Calculated properties

When gaseous YMe⁺ (doublet, cation of: methylyttrium) is calculated with ωB97X-D3(BJ), the distance between the yttrium and carbon atoms is 2.197 angstrom.